DFT results

Q: What does r2SCAN+D3(BJ) give for Sn4Se5Te3 (P3m1, #156) (same cell size and shape as W4Se5Te3)?
A: The DOS within ~0.4 eV of EF is 0.520 states/eV per atom.

Task: estimate the PBEsol result for β-silicon carbide (under biaxial strain of +2% in the (111) plane).
Answer: minimum optical phonon frequency ω_min at the Γ point (imaginary modes negative) 747.8 1/cm, average high-frequency dielectric constant 7.154, polarization-averaged long-wavelength refractive index 2.675 and linear birefringence (e-ray index minus o-ray index) -0.036
Measurements on unstrained SiC (3C, F-43m) find an electronic permittivity of 6.52. Measurements on unstrained SiC (cubic, F-43m) find a refractive index of 2.65 (at 589 nm). Measurements on unstrained SiC (phase not stated) find a size of the birefringence of 0.043 (visible).

Q: What does PBEsol give for Ti6ZnSn (P4/mmm, #123) (under biaxial strain of +1.5% in the (001) plane)?
A: The average volume per atom is 16.6 Å3/atom.

Task: estimate the r²SCAN result for MnFe5CoNi (Immm) (+3% biaxial strain in the (001) plane).
Answer: total magnetic moment per atom 2.40 μB/atom

Task: estimate the MACE-MPA-0 (machine-learned potential) result for CrAu2Ni (I-4m2, #119) (uniaxially strained by -3.6% along [110]).
Answer: energy difference ΔE with respect to the unstrained lattice 12.02 meV/atom and σ (uniaxial, tension positive) -7.432 GPa

Q: What does r2SCAN+D3(BJ) give for KCuBi2O2S2 (P-4m2, #115)?
A: The mass density is 6.948 g/cm³, the average nearest-neighbour interatomic distance is 2.542 Å, the a is 4.012 Å, the lattice parameter c is 9.157 Å and the ⟨d⟩ from the K site to its 4 NNs is 2.742 Å.

Q: What does r²SCAN give for Ga4P3N (Pm-3m, #221)?
A: The ΔEf is 0.20 eV atom⁻¹.

Task: estimate the PET-OMat-S (machine-learned potential) result for SrCu4P3 (P4/mmm, #123).
Answer: elastic stiffness coefficient c44 48.67 GPa, VRH Poisson's ratio 0.292, aggregate compressional wave velocity VP 5.185 km/s, aggregate shear-wave velocity VS 2.808 km/s and Debye temperature (elastic) 374.1 K

Q: What does PBEsol give for Y4Zn3Ga (R-3m, #166) (uniaxially strained by +2.4% along [1-100])?
A: The average volume per atom is 22.1 Å3/atom.

Q: What does PET-OMat-S (machine-learned potential) give for Ta2CoNiSi2 (R-3m, #166)?
A: The average volume per atom is 15.4 Å3/atom.

Q: What does PET-OMat-S (machine-learned potential) give for C3Si7 (Cm)?
A: The bulk modulus B0 is 134 GPa.

Q: What does MACE-MPA-0 (machine-learned potential) give for IrNiCu3Al5 (P4mm, #99)?
A: The bulk modulus B0 is 155 GPa.

Task: estimate the PBEsol result for Sc6Ru3Pt2 (Immm).
Answer: ΔEf -0.74 eV atom⁻¹

Q: What does vdW-DF2 give for Hf5TaVC3 (P3m1, #156) (at 4.5 GPa)?
A: The total magnetic moment per atom is 0.09 μB/atom.

Q: What does vdW-DF2 give for hexagonal tungsten disilicide (P6_222, #180) (uniaxially strained by -1.6% along [1-100]) (remark: doubtful: the gap is so narrow that the bands may be crossed or inverted)?
A: The calculated minimum direct energy gap is 0.660 eV.

Q: What does CHGNet 0.3.0+D3(BJ) (machine-learned potential) give for Ga3AlTeSe3 (P3m1, #156) (under biaxial strain of +0.5% in the (0001) plane)?
A: The average volume per atom is 25.1 Å3/atom.

Q: What does PET-OMat-S (machine-learned potential) give for NiCuAl2 (Imm2) (+3% biaxial strain in the (001) plane, other dimensions held)?
A: The energy difference ΔE with respect to the unstrained lattice is 21.57 meV/atom and the mean in-plane stress σ∥ (positive = tensile) is 8.230 GPa.

Q: What does PBEsol give for K4Au2PBi (Amm2, #38) (uniaxially strained by +2% along [100])?
A: The CBM effective mass is 0.36 m_0.

Task: estimate the MACE-MPA-0 (machine-learned potential) result for Co2PdNi3 (P2/m, #10).
Answer: minimum optical phonon frequency ω_min at the Γ point (imaginary modes negative) 103.0 1/cm

Q: What does PBEsol give for Ta2RuCo3 (R-3m, #166)?
A: The calculated bandgap is 0.00 eV.

Q: What does sX-LDA give for Sn2HfBr8 (C2/m)?
A: The calculated minimum direct energy gap is 2.750 eV.

Q: What does MACE-MPA-0 (machine-learned potential) give for sodium lanthanum titanate (NaLaTi2O6) (P4/mmm, #123) (uniaxially strained by -1.6% along [110])?
A: The energy difference ΔE with respect to the unstrained lattice is 2.416 meV/atom and the σ (uniaxial, tension positive) is -4.038 GPa.

Q: What does PBEsol give for AgAlSTe (C2, #5) (C2 ordering) (remark: doubtful)?
A: The reciprocal of the direction-averaged inverse hole effective mass is 0.570 m_0.

Task: estimate the rev-vdW-DF2 result for LuHI2 (P6_3/mmc, #194) (uniaxially strained by +0.8% along [11-20]).
Answer: energy difference ΔE with respect to the unstrained lattice 0.379 meV/atom and σ (uniaxial, tension positive) 0.625 GPa